Simulation summary

LAK on r2SCAN geometries run on amorphous 2:3:1 indium-gallium-zinc oxide, In atom (bonded to 6 O; 2.33 Å from the defect) at an O vacancy with one H 5.5 Å away (charge +1; as H on metal; the missing O was bonded to 1 In and 2 Ga; the metals nearest to the vacant site are Ga at 1.8 Å, Ga at 2.1 Å, In at 2.3 Å, Ga at 2.8 Å and Ga at 3.3 Å) (remark: such values missed their lab check, which had only other elements; a learned potential made the glass; the sign means little, as η is near 1) finished: quadrupole coupling C_Q of ¹¹⁵In = -253 MHz
LAK on r2SCAN geometries run on amorphous In-Zn mixed oxide with a molar In-to-Zn ratio of 1:2, In atom (bonded to 5 O; 3.27 Å from the defect) at interstitial H (charge -1; as H on metal; nearest metals Zn at 1.6 Å, In at 2.2 Å, Zn at 2.4 Å, Zn at 3.1 Å and In at 3.3 Å) (remark: such values missed their lab check, which had only other elements; a learned potential made the glass; usually not the lowest form at this charge; the sign means little, as η is near 1) finished: quadrupole coupling C_Q of ¹¹⁵In = 208 MHz
HSE06 on r2SCAN geometries run on amorphous In-Ga mixed oxide with a molar In-to-Ga ratio of 3:1, In atom (bonded to 5 O; 2.85 Å from the defect) at interstitial H (charge -1; as a hydroxyl; nearest metals In at 2.5 Å, Ga at 2.7 Å, In at 2.8 Å, In at 2.8 Å and In at 3.1 Å) (remark: such values missed their lab check, which had only other elements; a learned potential made the glass; metals trap two of the electrons, and in HSE06 such forms are almost never as stable as charge +1) finished: quadrupole coupling C_Q of ¹¹⁵In = -268 MHz
LAK on r2SCAN geometries run on amorphous In-Ga-Zn oxide (In:Ga:Zn = 3:2:1), In atom (bonded to 6 O at 2.04 to 2.39 Å), defect-free, quenched sample 5 (remark: such values missed their lab check, which had only other elements; a learned potential made the glass) finished: quadrupole coupling C_Q of ¹¹⁵In = -271 MHz
LAK on r2SCAN geometries run on amorphous 2:1:1 indium-gallium-zinc oxide, In atom (neighbours O at 2.12, 2.14, 2.15, 2.26 and 2.29 Å; H at 1.87 Å; nearest metal Zn at 2.86 Å; 1.87 Å from the defect) at an O vacancy holding one H (charge -1; as H on metal; the missing O was bonded to 3 In and 1 Zn; nearest metals In at 1.8 Å, In at 2.1 Å, Zn at 2.2 Å, In at 2.3 Å and Ga at 3.2 Å) (remark: such values missed their lab check, which had only other elements; a learned potential made the glass; it may ionize in a larger cell; metals trap two of the electrons, and in HSE06 such forms are almost never as stable as charge +1) finished: quadrupole coupling C_Q of ¹¹⁵In = 210 MHz, field-gradient asymmetry η = 0.23
r²SCAN run on amorphous In-Ga-Zn oxide (In:Ga:Zn = 2:1:3), In atom (bonded to 6 O; to 5 O without the defect; 3.19 Å from the defect) at interstitial H (charge +1; as a hydroxyl; nearest metals Zn at 2.4 Å, Zn at 2.5 Å, Zn at 2.6 Å, Ga at 2.9 Å and Zn at 3.2 Å) (remark: such values missed their lab check, which had only other elements; a learned potential made the glass; includes a lasting rearrangement of the glass) finished: quadrupole coupling C_Q of ¹¹⁵In = 254 MHz, field-gradient asymmetry η = 0.19
LAK on r2SCAN geometries run on amorphous In-Zn mixed oxide with a molar In-to-Zn ratio of 1:1, In atom (bonded to 5 O; 3.60 Å from the defect) at an O vacancy (charge 0; the missing O was bonded to 3 In; nearest metals In at 2.0 Å, In at 2.3 Å, In at 2.6 Å, Zn at 3.2 Å and Zn at 3.3 Å) (remark: such values missed their lab check, which had only other elements; a learned potential made the glass; it may ionize in a larger cell) finished: quadrupole coupling C_Q of ¹¹⁵In = -285 MHz
LAK on r2SCAN geometries run on amorphous In-Zn oxide (In:Zn = 2:1), In atom (with a share of the trapped electrons; neighbours O at 2.12, 2.15, 2.18 and 2.22 Å; nearest metal In at 2.78 Å; 1.96 Å from the defect) at an O vacancy (charge 0; the missing O was bonded to 3 In; nearest metals In at 1.9 Å, In at 2.0 Å, In at 2.5 Å, Zn at 3.0 Å and Zn at 3.1 Å) (remark: such values missed their lab check, which had only other elements; a learned potential made the glass) finished: quadrupole coupling C_Q of ¹¹⁵In = -156 MHz, field-gradient asymmetry η = 0.40
HSE06 on r2SCAN geometries run on amorphous In-Ga mixed oxide with a molar In-to-Ga ratio of 1:1, In atom (with a share of the trapped electrons; neighbours O at 2.11, 2.16, 2.19 and 2.44 Å; nearest metal Ga at 2.57 Å; 1.87 Å from the defect) at an O vacancy with one H 2.4 Å away (charge -1; as H on metal; the missing O was bonded to 1 In and 2 Ga; the metals nearest to the vacant site are Ga at 1.3 Å, In at 1.9 Å, Ga at 2.2 Å, Ga at 3.6 Å and In at 3.6 Å) (remark: such values missed their lab check, which had only other elements; a learned potential made the glass; metals trap two of the electrons, and in HSE06 such forms are almost never as stable as charge +1) finished: quadrupole coupling C_Q of ¹¹⁵In = -387 MHz, field-gradient asymmetry η = 0.70
r²SCAN run on amorphous In₂O₃, In atom (with a share of the trapped electrons; neighbours O at 2.14, 2.17, 2.19, 2.21 and 2.32 Å; nearest metal In at 3.00 Å; 2.94 Å from the defect) at interstitial H (charge -1; as a hydroxyl; nearest metals In at 2.3 Å, In at 2.6 Å, In at 2.7 Å, In at 2.9 Å and In at 3.0 Å) (remark: such values missed their lab check, which had only other elements; a learned potential made the glass; metals trap two of the electrons, and in HSE06 such forms are almost never as stable as charge +1; includes a lasting rearrangement of the glass) finished: quadrupole coupling C_Q of ¹¹⁵In = -137 MHz, field-gradient asymmetry η = 0.85
LAK on r2SCAN geometries run on amorphous 10:1:1 indium-gallium-zinc oxide, In atom (bonded to 6 O; 3.75 Å from the defect) at interstitial H (charge -1; as a hydroxyl; nearest metals In at 2.4 Å, In at 2.7 Å, In at 2.8 Å, Ga at 2.9 Å and In at 3.4 Å) (remark: such values missed their lab check, which had only other elements; a learned potential made the glass; the structure isn't a minimum in HSE06; it may ionize in a larger cell; metals trap two of the electrons, and in HSE06 such forms are almost never as stable as charge +1; includes a lasting rearrangement of the glass) finished: quadrupole coupling C_Q of ¹¹⁵In = 153 MHz
r2SCAN with semicore states run on amorphous 2:1:2 indium-gallium-zinc oxide, In atom (bonded to 6 O at 2.14 to 2.21 Å), non-defective cell, melt-quench realization 6 (remark: such values missed their lab check, which had only other elements; a learned potential made the glass) finished: quadrupole coupling C_Q of ¹¹⁵In = -111 MHz
LAK on r2SCAN geometries run on amorphous In-Ga mixed oxide with a molar In-to-Ga ratio of 1:2, In atom (bonded to 6 O; 3.95 Å from the defect) at interstitial H (charge +1; as a hydroxyl; nearest metals Ga at 2.4 Å, Ga at 2.5 Å, In at 3.0 Å, Ga at 3.2 Å and Ga at 3.3 Å) (remark: such values missed their lab check, which had only other elements; a learned potential made the glass; includes a lasting rearrangement of the glass) finished: quadrupole coupling C_Q of ¹¹⁵In = 135 MHz
r2SCAN with semicore states run on amorphous In-Zn oxide (In:Zn = 5:1), In atom (bonded to 5 O at 2.07 to 2.29 Å), defect-free, quenched sample 4 (remark: such values missed their lab check, which had only other elements; a learned potential made the glass; the sign means little, as η is near 1) finished: quadrupole coupling C_Q of ¹¹⁵In = -149 MHz
r2SCAN with semicore states run on amorphous 3:1:1 indium-gallium-zinc oxide, In atom (bonded to 5 O at 2.06 to 2.22 Å), non-defective cell, melt-quench realization 7 (remark: such values missed their lab check, which had only other elements; a learned potential made the glass) finished: quadrupole coupling C_Q of ¹¹⁵In = 322 MHz
LAK on r2SCAN geometries run on amorphous In-Zn oxide (In:Zn = 1:3), In atom (bonded to 6 O at 2.16 to 2.31 Å), defect-free, quenched sample 6 (remark: such values missed their lab check, which had only other elements; a learned potential made the glass) finished: quadrupole coupling C_Q of ¹¹⁵In = 77 MHz
r²SCAN run on amorphous In-Zn oxide (In:Zn = 1:5), In atom (bonded to 5 O; to 6 O without the defect; 2.64 Å from the defect) at an O vacancy holding one H (charge +1; as H on metal; the missing O was bonded to 1 In and 3 Zn; nearest metals Zn at 2.0 Å, Zn at 2.2 Å, In at 2.6 Å, Zn at 2.7 Å and Zn at 3.2 Å) (remark: such values missed their lab check, which had only other elements; a learned potential made the glass) finished: quadrupole coupling C_Q of ¹¹⁵In = 285 MHz, field-gradient asymmetry η = 0.34
r²SCAN run on amorphous In-Ga mixed oxide with a molar In-to-Ga ratio of 1:5, In atom (with a share of the trapped electrons; neighbours O at 2.16, 2.19, 2.48 and 2.56 Å; nearest metal Ga at 2.61 Å; 1.82 Å from the defect) at an O vacancy with one H 3.2 Å away (charge -1; as H on metal; the missing O was bonded to 3 Ga; the metals nearest to the vacant site are Ga at 1.6 Å, In at 1.8 Å, Ga at 2.1 Å, Ga at 3.1 Å and Ga at 3.4 Å) (remark: such values missed their lab check, which had only other elements; a learned potential made the glass; metals trap two of the electrons, and in HSE06 such forms are almost never as stable as charge +1; the sign means little, as η is near 1) finished: quadrupole coupling C_Q of ¹¹⁵In = 296 MHz, field-gradient asymmetry η = 0.91
r2SCAN with semicore states run on amorphous 5:1:6 indium-gallium-zinc oxide, In atom (bonded to 6 O at 2.08 to 2.37 Å), non-defective cell, melt-quench realization 7 (remark: such values missed their lab check, which had only other elements; a learned potential made the glass) finished: quadrupole coupling C_Q of ¹¹⁵In = 269 MHz
LAK on r2SCAN geometries run on amorphous 4:1:1 indium-gallium-zinc oxide, In atom (bonded to 6 O; 2.83 Å from the defect) at interstitial H (charge -1; as a hydroxyl; nearest metals Zn at 2.4 Å, In at 2.5 Å, Zn at 2.7 Å, In at 2.8 Å and In at 3.0 Å) (remark: such values missed their lab check, which had only other elements; a learned potential made the glass; it may ionize in a larger cell; metals trap two of the electrons, and in HSE06 such forms are almost never as stable as charge +1) finished: quadrupole coupling C_Q of ¹¹⁵In = 190 MHz
LAK on r2SCAN geometries run on amorphous In-Ga mixed oxide with a molar In-to-Ga ratio of 2:1, In atom (bonded to 6 O; 3.35 Å from the defect) at interstitial H (charge -1; as H on metal; nearest metals In at 1.9 Å, In at 2.0 Å, In at 2.3 Å, Ga at 3.2 Å and In at 3.3 Å) (remark: such values missed their lab check, which had only other elements; a learned potential made the glass; usually not the lowest form at this charge) finished: quadrupole coupling C_Q of ¹¹⁵In = -215 MHz